DFT results

We ran RPBE ΔSCF on r2SCAN+rVV10 geometries on a Cl atom (in Cl3Ti; bonded to Ti; one of 3 alike) of the adsorbed product of the step TiCl4 → TiCl3* + Cl* on bare Au(111) slab (0.86 nm⁻² coverage) (remark: its lab check passed, but had no case like this; the real surface's full reconstruction is left out; the product may have lower forms) and found that its Cl 2p3/2 binding energy (referenced to the Fermi level, calibrated to one measured line) is 198.24 eV. We ran PBEsol ΔSCF on r2SCAN+rVV10 geometries on a Cl atom (in Cl3Si; bonded to Si; one of 3 alike) of reacted SiHCl3 (split into Cl3HOSi (with OH from the slab, with no bond to the surface) and H (on Ge)) on Ge(100)-(2×1) slab with one OH at the same end of every dimer in a row and one H at the opposite end (0.78 nm⁻² coverage) (remark: its lab check passed, but had no case like this; other products may be lower) and found that its E_B(Cl 2p3/2) (adsorbate-free surface E_vac = 0, calibrated to one experimental line) is 204.99 eV. When a Cl atom (bonded to In, and to Ni of the surface) of intact adsorbed InCl3 on bare (010) surface of NiSi (space group Pnma, b < a and b < c) (0.89 nm⁻² coverage) is calculated with RPBE ΔSCF on r2SCAN+rVV10 geometries (remark: its lab check passed, but had no case like this; the thin slab distorts; the surface is metastable, as it has a lower form; partly dissociated, with a bond stretched by over 18%; at best metastable, as a reacted form is lower), the Cl 2p3/2 binding energy (referenced to the Fermi level, calibrated to one measured line) is 198.26 eV. When a Cl atom (in Cl2Ge; bonded to Ge, and to Ta of the surface; one of 2 alike) of reacted GeCl4 (split into Cl2Ge (on Ta) and 2 × Cl (on Ta)) on TaN(100) (cubic, clean, distorted) (0.65 nm⁻² coverage) is calculated with PBEsol ΔSCF on r2SCAN+rVV10 geometries (remark: its lab check passed, but had no case like this; the thin slab distorts; the surface is metastable, as it has a lower form; the slab is probably too thin, so it may be 0.4 eV off; other products may be lower), the Cl 2p3/2 binding energy (referenced to the Fermi level, calibrated to one measured line) is 198.91 eV. We ran PBEsol ΔSCF on r2SCAN+rVV10 geometries on a Cl atom (in Cl5Si2; bonded to Si; one of 5 alike) of the adsorbed product of the step N-H* + Si2Cl6 → N-Si(SiCl3)Cl2* + HCl (SiCl3 = trichlorosilyl) on NH2-terminated α-cristobalite SiO2(101) (4.9 NH2/nm²) (0.61 nm⁻² coverage) (remark: its lab check passed, but had no case like this; one of several forms of this termination; the surface is metastable, as it has a lower form; the product may have lower forms) and found that its E_B(Cl 2p3/2) (adsorbate-free surface E_vac = 0, calibrated to one experimental line) is 204.83 eV. We ran r2SCAN ΔSCF on r2SCAN+rVV10 geometries on a Cl atom (bonded to Si of the surface) of reacted SiH2Cl2 (split into ClH2Si (on C and Si) and Cl (on Si)) on bare 4H-SiC(11-20) (0.93 nm⁻² coverage) (remark: its lab check passed, but had no case like this; other products may be lower) and found that its E_B(Cl 2p3/2) (adsorbate-free surface E_vac = 0, calibrated to one experimental line) is 204.26 eV. We ran r2SCAN ΔSCF on r2SCAN+rVV10 geometries on a Cl atom (bonded to Ga) of intact adsorbed GaCl3 on hydroxylated monoclinic HfO2(-111), with 2.3 terminal OH and 2.3 bridging OH per nm² (coverage 0.76 per nm²) (remark: its lab check passed, but had no case like this) and found that its E_B(Cl 2p3/2) (adsorbate-free surface E_vac = 0, calibrated to one experimental line) is 204.01 eV. When a Cl atom (bonded to Ti of the surface) of the adsorbed product of the step TiCl4 → TiCl3* + Cl* on pristine (110) facet of rutile-type TiO2 (0.87 nm⁻² coverage) is calculated with PBEsol ΔSCF on r2SCAN+rVV10 geometries (remark: its lab check passed, but had no case like this; the product may have lower forms), the E_B(Cl 2p3/2) (adsorbate-free surface E_vac = 0, calibrated to one experimental line) is 203.92 eV. We ran PBEsol ΔSCF on r2SCAN+rVV10 geometries on a Cl atom (in Cl3Si; bonded to Si) of the adsorbed product of the step SiCl4 → SiCl3* + Cl* on bare Ru(0001) (coverage 0.99 per nm²) (remark: its lab check passed, but had no case like this; the product may have lower forms) and found that its Cl 2p3/2 binding energy (referenced to the Fermi level, calibrated to one measured line) is 199.10 eV. When a Cl atom (bonded to Si) of intact adsorbed SiCl4 on hydroxylated monoclinic ZrO2(-111) surface (4.5 bridging OH/nm²) (0.75 nm⁻² coverage) is calculated with PBEsol ΔSCF on r2SCAN+rVV10 geometries (remark: its lab check passed, but had no case like this; partly dissociated, with a bond stretched by over 18%; a bond of the surface opens), the E_B(Cl 2p3/2) (adsorbate-free surface E_vac = 0, calibrated to one experimental line) is 203.30 eV. We ran PBEsol ΔSCF on r2SCAN+rVV10 geometries on a Cl atom (bonded to Al) of intact adsorbed AlCl3 on AlN(0001), with three F for every four top Al atoms (coverage 1.00 per nm²) (remark: its lab check passed, but had no case like this; the slab has an unscreened polarization field; partly dissociated, with a bond stretched by over 18%; the slab's own field lowers the top's lines by roughly 0.55 eV against the substrate's; at best metastable, as a reacted form is lower; a bond of the surface opens) and found that its E_B(Cl 2p3/2) (adsorbate-free surface E_vac = 0, calibrated to one experimental line) is 205.29 eV. We ran PBEsol ΔSCF on r2SCAN+rVV10 geometries on a Cl atom (bonded to Ta; Cl-Ta 2.25 Å) of intact adsorbed TaCl5 on buckled-dimer Si0.5Ge0.5(100)p(2×2) surface without adsorbates (0.82 nm⁻² coverage) (remark: its lab check passed, but had no case like this; one random arrangement of the alloy; partly dissociated, with a bond stretched by over 18%; less sure, as electrons probably drifted into a level that the hole pulls down) and found that its E_B(Cl 2p3/2) (adsorbate-free surface E_vac = 0, calibrated to one experimental line) is 204.59 eV. We ran HSE06 ΔSCF on an added Cl atom (bonded to 1 Si at 2.00 Å; 4.9 Å into the amorphous SiO2 from the interface) at a Si dangling bond (backed by three O) with added Cl (charge 0; 4.6 Å into the amorphous SiO2 from the interface) in a stack of film of SiO2 on (110) Si0.75Ge0.25 fully strained to Si (remark: atoms' shifts narrowly missed their lab check; one small model of the interface) and found that its chlorine 2p3/2 core-electron binding energy (ref. Si0.75Ge0.25 VBM, single-line experimental calibration) is 199.42 eV. When a Cl atom (bonded to H, and to Si of the surface) of intact adsorbed HCl on bare (10-10) face of beta-Si3N4 (0.76 nm⁻² coverage) is calculated with PBEsol ΔSCF on r2SCAN+rVV10 geometries (remark: its lab check passed, but had no case like this; at best metastable, as a reacted form is lower; less sure, as electrons probably drifted into a level that the hole pulls down), the E_B(Cl 2p3/2) (adsorbate-free surface E_vac = 0, calibrated to one experimental line) is 207.98 eV. We ran r2SCAN ΔSCF on r2SCAN+rVV10 geometries on a Cl atom (in Cl3Ti; bonded to Ti; one of 3 alike) of the adsorbed product of the step TiCl4 → TiCl3* + Cl* on bare, unpassivated (110) InP (0.68 nm⁻² coverage) (remark: its lab check passed, but had no case like this; the product may have lower forms) and found that its E_B(Cl 2p3/2) (adsorbate-free surface E_vac = 0, calibrated to one experimental line) is 204.45 eV. When an added Cl atom (bonded to 1 Si at 2.07 Å; 4.3 Å into the amorphous Si4O5N2 from the interface) at a Si dangling bond (backed by two N and one O) with added Cl (charge 0; 4.2 Å into the amorphous Si4O5N2 from the interface) in a stack of Si4O5N2 layer on the (001) surface of silicon is calculated with HSE06 ΔSCF (remark: atoms' shifts narrowly missed their lab check; one small model of the interface), the Cl 2p3/2 peak position in binding energy (zero at the Si VBM, one-point experimental calibration) is 198.88 eV. When a Cl atom (in CH3AlCl; bonded to Al, and to Si of the surface) of reacted AlMe2Cl (split into CH3AlCl (on Si) and CH3 (on Si)) on bare Si(111), with adatoms and rest atoms (2×2) (coverage 0.65 per nm²) is calculated with PBEsol ΔSCF on r2SCAN+rVV10 geometries (remark: its lab check passed, but had no case like this; the real surface's full reconstruction is left out; other products may be lower), the E_B(Cl 2p3/2) (adsorbate-free surface E_vac = 0, calibrated to one experimental line) is 204.63 eV. We ran RPBE ΔSCF on r2SCAN+rVV10 geometries on a Cl atom (bonded to Hf, and to 2 Mo of the surface) of intact adsorbed HfCp2Cl2 on 0.5 ML O(3-fold hollow)/Mo(110)-(2×1) (0.89 nm⁻² coverage) (remark: its lab check passed, but had no case like this) and found that its Cl 2p3/2 binding energy (referenced to the Fermi level, calibrated to one measured line) is 198.97 eV. We ran RPBE ΔSCF on r2SCAN+rVV10 geometries on a Cl atom (in Cl4W; bonded to W, and to Ti of the surface; one of 4 alike) of the adsorbed product of the step WCl5 → WCl4* + Cl* on bare TiN(100) (coverage 0.86 per nm²) (remark: its lab check passed, but had no case like this; may be in another magnetic state; the product may have lower forms) and found that its Cl 2p3/2 binding energy (referenced to the Fermi level, calibrated to one measured line) is 199.15 eV. When a Cl atom (bonded to Ti of the surface) of reacted SiMeCl3 (split into CH3Cl2Si (on Si and Ti) and Cl (on Ti)) on pristine C54 TiSi2(001) (0.64 nm⁻² coverage) is calculated with r2SCAN ΔSCF on r2SCAN+rVV10 geometries (remark: its lab check passed, but had no case like this; the thin slab distorts; the surface is metastable, as it has a lower form; other products may be lower), the Cl 2p3/2 binding energy (referenced to the Fermi level, calibrated to one measured line) is 198.18 eV. When a Cl atom (in Cl3Ta; bonded to Ta) of the adsorbed product of the step O-H* + O-TaCl4* → (O)2TaCl3* + HCl (earlier: TaCl5 binds at O-H and loses Cl as HCl) on hydroxylated α-Al2O3(0001), with 15.3 bridging OH per nm² (coverage 0.73 per nm²) is calculated with HSE06 ΔSCF on r2SCAN+rVV10 geometries (remark: its lab check passed, but had no case like this; the product may have lower forms), the E_B(Cl 2p3/2) (adsorbate-free surface E_vac = 0, calibrated to one experimental line) is 203.28 eV. When a Cl atom (bonded to Ga of the surface; accepting 3 H bonds from O) of reacted HCl (split into Cl (on Ga) and H (on O)) on OH-terminated β-Ga2O3(010) with 5.8 terminal and 5.8 bridging hydroxyls per nm² (0.73 nm⁻² coverage) is calculated with HSE06 ΔSCF on r2SCAN+rVV10 geometries (remark: its lab check passed, but had no case like this; other products may be lower), the E_B(Cl 2p3/2) (adsorbate-free surface E_vac = 0, calibrated to one experimental line) is 203.35 eV. We ran PBEsol ΔSCF on r2SCAN+rVV10 geometries on a Cl atom (bonded to 2 Zn of the surface) of the adsorbed product of the step SiCl3* → SiCl2* + Cl* (earlier: Si2Cl6 dissociates at its bond to SiCl3; SiCl3 = trichlorosilyl) on pristine (10-10)-oriented slab of wurtzite-phase ZnO (0.75 nm⁻² coverage) (remark: its lab check passed, but had no case like this; the product may have lower forms) and found that its E_B(Cl 2p3/2) (adsorbate-free surface E_vac = 0, calibrated to one experimental line) is 203.47 eV. We ran RPBE ΔSCF on r2SCAN+rVV10 geometries on a Cl atom (bonded to Mo, and to 3 Ta of the surface; one of 4 alike) of intact adsorbed MoCl5 on bare Ta(110) slab (0.81 nm⁻² coverage) (remark: its lab check passed, but had no case like this; at best metastable, as a reacted form is lower) and found that its Cl 2p3/2 binding energy (referenced to the Fermi level, calibrated to one measured line) is 200.00 eV.